AsPSiZn (I2<sub>1</sub>2<sub>1</sub>2<sub>1</sub>) | Boltzmann equation in r2SCAN | coherence fraction κ<sub>C</sub>/(κ<sub>P</sub> + κ<sub>C</sub>) at 300 K from r2SCAN BTE calculations: 0.41 % | lattice thermal conductivity anisotropy ratio κ<sub>max</sub>/κ<sub>min</sub> at 300 K (BTE, r2SCAN): 1.08 | minimum over directions of the lattice thermal conductivity κ<sub>l</sub> at 300 K from r2SCAN Boltzmann transport: 19.06 W m-1 K-1 | mean relative phonon linewidth at 300 K (r2SCAN): 0.7 % | κ<sub>l</sub>,avg (300 K, phonon BTE, r2SCAN): 19.93 W m-1 K-1
KCuTe2 (P21/c), temperature: 300 | DFT-HSE06 | c-axis κ<sub>l</sub> at T = 300 K obtained by solving the BTE at the HSE06 level: 0.37 W m-1 K-1 | Δκ<sub>L</sub>/κ<sub>L</sub> from natural to isotopically pure composition (HSE06, 300 K): 0.32 %
KTe<sub>3</sub>V<sub>2</sub> (P2<sub>1</sub>/m) | r2SCAN+rVV10 | ρ<sub>calc</sub>: 5.00 g/cm3 | energy above the lowest-energy combination of other phases: 49 meV per atom | cohesive energy: 3.76 eV/atom
N<sub>3</sub>PZn<sub>2</sub> (Cmc2<sub>1</sub>) | r2SCAN+rVV10 | compression modulus: 200 GPa